Simulation summary

[HSE06 hybrid DFT] Ca2RuO4 [Cmce], at 16 GPa: theoretical electronic band gap = 0.00 eV
[r2SCAN meta-GGA] RhCo6Pt [P-6m2]: average DOS within approximately ±0.2 eV of the Fermi level = 0.744 states/eV per atom, near-EF spin polarization = -60.58 %, maximum spin magnetic moment on a single atom = 1.976 Bohr magnetons